compound	symmetry	system	functional	remark	result
LuO$_2$Rb	R$\bar{3}$m	O monovacancy, in the growth environment that most promotes this defect	r2SCAN with HSE06 band edges	further charges may be stable	formation energy with Fermi level in mid gap 1.38 eV
Gd$_3$La$_5$O$_{12}$	P1	(010) surface plane, top layer Gd, then 2 O, from the bulk band edges	DFT-r2SCAN	-	ionization potential 4.40 eV